First-principles data

Within r2SCAN on r2SCAN+rVV10 geometries, a surface N atom (bonded to 2 Si, and to Ga of the adsorbate; level with the adsorbate-free surface's top heavy atom; one of 2 alike) beside reacted GaMe3 (split into CH3Ga (on N) and 2 × CH3 (on Si)) on pristine β-Si3N4(10-10) (adsorbate coverage of 0.76 per nm²) (remark: other products may be lower) is found to have a ground-state QTAIM charge of N of -2.10 e and a q_Bader(N) with the core hole (hole charge included) of -1.61 e.
The N_O-F_O complex in zircon-type HfSiO4 (charge 0, atom: N with 1 Si at 1.62 Å and 2 Hf at 2.08 to 2.13 Å, part of the defect) was studied in r2SCAN, where its N Bader charge q (ground state) equals -1.92 e.
Be on B's site next to a vacancy of N in h-BN (P63/mmc) (at the measured lattice, charge +2) was studied in r2SCAN, where its Bader charge on a single N atom at 2.7 Å from the defect centre equals -2.24 e, its q_Bader(N) averaged over 2 atoms 3.0 Å from the defect center equals -2.24 e, its q_Bader(B) averaged over 2 atoms 3.0 Å from the defect center equals 2.22 e, its Bader charge on a single B atom at 3.2 Å from the defect centre equals 2.22 e, its Bader charge on a single N atom at 3.2 Å from the defect centre equals -2.29 e and its Bader charge on a single N atom at 3.3 Å from the defect centre equals -2.21 e.
Within r2SCAN, Al on Ga's site next to Al on Ga's site in wurtzite GaN (P63mc) (charge 0) is found to have a Bader charge on a single N atom at 3.3 Å from the defect centre of -1.80 e, a Bader charge on a single Ga atom at 4.0 Å from the defect centre of 1.61 e and a q_Bader(Ga) averaged over 2 atoms 4.6 Å from the defect center of 1.61 e.
Within r2SCAN on r2SCAN+rVV10 geometries, an N atom (bonded to 2 C and Si; one of 3 alike) of intact adsorbed SiH(NMe2)3 on clean C54-TiSi2(001) (adsorbate coverage of 0.64 per nm²) (remark: the thin slab distorts; the surface is metastable, as it has a lower form; the hole is probably overscreened in this small cell) is found to have a q_Bader(N) with the core hole (hole charge included) of -1.35 e and a number of electrons gained by the adsorbate on core-hole formation from Bader analysis, which overestimates the charge transfer of 0.28.
An N atom (bonded to 2 C and Hf, and to Mo of the surface; one of 3 alike) of intact adsorbed Hf(NEtMe)4 on bare Mo(110) (coverage 0.65 per nm²) was studied in r2SCAN on r2SCAN+rVV10 geometries, where its ground-state QTAIM charge of N equals -1.27 e, its q_Bader(N) with the core hole (hole charge included) equals -1.20 e, its number of electrons gained by the adsorbate on core-hole formation from Bader analysis, which overestimates the charge transfer equals 0.60 and its highest minus lowest initial-state N 1s core-level shift (CLS) among like atoms equals 0.18 eV.
Within r2SCAN on r2SCAN+rVV10 geometries, an N atom (in FN; bonded to F, and to Si and Ge of the surface) of reacted NF3 (split into FN (on Ge and Si), F (on Si) and F (on Ge)) on Si0.5Ge0.5(100)-2×1 with 1 ML of Cl (one on every dimer atom) (adsorbate coverage of 0.82 per nm²) (remark: one random arrangement of the alloy; other products may be lower; less sure, as electrons probably drifted into a level that the hole pulls down) is found to have a q_Bader(N) with the core hole (hole charge included) of -0.85 e and a number of electrons gained by the adsorbate on core-hole formation from Bader analysis, which overestimates the charge transfer of 0.63.
An N atom (in C6H19N3OTa; bonded to 2 C and Ta) of the adsorbed product of the step O-Ta(NMe2)4* + H2O → O-Ta(NMe2)3(OH)* + HNMe2 (earlier: Ta(NMe2)5 binds at O-H and loses NMe2 as HNMe2) on hydroxylated hexagonal La2O3(0001), with 10.0 OH per nm² (coverage 0.83 per nm²) was studied in r2SCAN on r2SCAN+rVV10 geometries (remark: one of several forms of this termination; the surface is metastable, as it has a lower form; the product may have lower forms; a little less sure, as it converged slowly), where its q_Bader(N) with the core hole (hole charge included) equals -1.19 e and its number of electrons gained by the adsorbate on core-hole formation from Bader analysis, which overestimates the charge transfer equals 0.21.